Cs2TlRhF6 (Fm-3m) | r2SCAN | Rh–F nearest-neighbor distance: 1.99 Å | Tl–F nearest-neighbor distance: 2.62 Å | Cs–F nearest-neighbor distance: 3.28 Å
tetragonal Zr6ZnIn (#123) | r2SCAN | Zr–Zn nearest-neighbor distance: 3.07 Å | Zr–Zr nearest-neighbor distance: 3.07 Å | Zr–In nearest-neighbor distance: 3.12 Å
monoclinic Ba3Au3O (#12) | r2SCAN | Ba–O nearest-neighbor distance: 2.46 Å | Au–Au nearest-neighbor distance: 2.86 Å | Ba–Au nearest-neighbor distance: 3.35 Å
Ti3TaGa2C2 (P3m1) | r2SCAN | Ti–C nearest-neighbor distance: 2.10 Å | Ta–C nearest-neighbor distance: 2.18 Å | Ti–Ga nearest-neighbor distance: 2.79 Å
hexagonal U2OsAl3 (#194) | r2SCAN | Al–Al nearest-neighbor distance: 2.65 Å | Os–Al nearest-neighbor distance: 2.68 Å | U–Al nearest-neighbor distance: 3.09 Å
La4GeAs2Se (P2/m) | r²SCAN+rVV10 | La–As nearest-neighbor distance: 3.05 Å | La–Ge nearest-neighbor distance: 3.07 Å | La–Se nearest-neighbor distance: 3.11 Å
Sc3Ag2 (P4/mmm) | r2SCAN | Sc–Ag nearest-neighbor distance: 2.94 Å | Sc–Sc nearest-neighbor distance: 3.29 Å
orthorhombic CoPt2Zn8 (#71) | r2SCAN | Co–Zn nearest-neighbor distance: 2.53 Å | Pt–Zn nearest-neighbor distance: 2.58 Å | Zn–Zn nearest-neighbor distance: 2.58 Å
tetragonal Sc2NiIr5B2 (#127) | r2SCAN | Ir–B nearest-neighbor distance: 2.17 Å | Ni–Ir nearest-neighbor distance: 2.59 Å | Sc–B nearest-neighbor distance: 2.60 Å
Ce2AgP2N (C2/m) | r2SCAN | P–P nearest-neighbor distance: 2.19 Å | Ce–N nearest-neighbor distance: 2.30 Å | Ag–P nearest-neighbor distance: 2.45 Å
tetragonal Cu8Sn (#139) | r2SCAN | Cu–Cu nearest-neighbor distance: 2.47 Å | Cu–Sn nearest-neighbor distance: 2.65 Å
tetragonal NaCaScF6 (#102) | r2SCAN | Sc–F nearest-neighbor distance: 2.02 Å | Ca–F nearest-neighbor distance: 2.23 Å | Na–F nearest-neighbor distance: 2.26 Å
ZrMnSb (Pnma) | r2SCAN | Mn–Sb nearest-neighbor distance: 2.68 Å | Zr–Sb nearest-neighbor distance: 2.93 Å
monoclinic Rb2PbCeSe4 (#10) | r²SCAN+rVV10 | Ce–Se nearest-neighbor distance: 2.83 Å | Pb–Se nearest-neighbor distance: 3.06 Å | Rb–Se nearest-neighbor distance: 3.36 Å
tetragonal Mg3PdCu2 (#123) | r2SCAN | Mg–Cu nearest-neighbor distance: 2.71 Å | Mg–Pd nearest-neighbor distance: 2.72 Å
monoclinic Eu3Al2Ge4 (#12) | r2SCAN | Al–Ge nearest-neighbor distance: 2.51 Å | Ge–Ge nearest-neighbor distance: 2.60 Å | Eu–Ge nearest-neighbor distance: 3.02 Å
monoclinic Y3CuZn3 (#12) | r2SCAN | Cu–Zn nearest-neighbor distance: 2.47 Å | Zn–Zn nearest-neighbor distance: 2.49 Å | Y–Zn nearest-neighbor distance: 2.90 Å | Y–Cu nearest-neighbor distance: 2.93 Å
tetragonal Mg4Cu3Au (#123) | r2SCAN | Mg–Cu nearest-neighbor distance: 2.71 Å | Mg–Au nearest-neighbor distance: 2.76 Å
PaF5 (I4/m) | r²SCAN+rVV10 | Pa–F nearest-neighbor distance: 2.05 Å
trigonal AmSiBO5 (#144) | r2SCAN | B–O nearest-neighbor distance: 1.44 Å | Si–O nearest-neighbor distance: 1.60 Å | Am–O nearest-neighbor distance: 2.32 Å
orthorhombic Zr8MnGa2 (#71) | r2SCAN | Zr–Mn nearest-neighbor distance: 2.53 Å | Zr–Zr nearest-neighbor distance: 2.99 Å | Zr–Ga nearest-neighbor distance: 3.00 Å
CuGaHfSe3 (Cmcm) | r2SCAN | Cu–Se nearest-neighbor distance: 2.39 Å | Hf–Se nearest-neighbor distance: 2.69 Å | Ga–Se nearest-neighbor distance: 3.06 Å
tetragonal CaScZrPt2 (#119) | r2SCAN | Pt–Pt nearest-neighbor distance: 2.60 Å | Sc–Pt nearest-neighbor distance: 2.70 Å | Zr–Pt nearest-neighbor distance: 2.70 Å | Ca–Pt nearest-neighbor distance: 3.47 Å
triclinic C28H28MnN6O12 (#2) | r²SCAN+rVV10 | H–O nearest-neighbor distance: 0.98 Å | N–H nearest-neighbor distance: 1.05 Å | H–C nearest-neighbor distance: 1.08 Å | C–O nearest-neighbor distance: 1.24 Å | N–C nearest-neighbor distance: 1.33 Å | C–C nearest-neighbor distance: 1.39 Å